AgCuMgSiTe4 (I-4), on the lattice of AgCuCdSiTe4 / r²SCAN (remark: without LO-TO splitting) / top zone-centre optical mode: 346 cm-1
Cs2AuAs (Cmcm), -0.75% biaxial strain in the (001) plane / AM05 / E(ε) − E(0): 0.440 meV per atom / direction-averaged in-plane stress σip (positive for tension): -0.237 GPa
Na2SnZrSe4 (P2/m) / SevenNet-l3i5 (machine-learned potential) / formation enthalpy: -1.06 eV per atom
Cd8S6SeTe (R3m), under uniaxial strain of -2% in the [0001] direction / Stillinger-Weber (force field) / average volume per atom: 25.9 Å^3/atom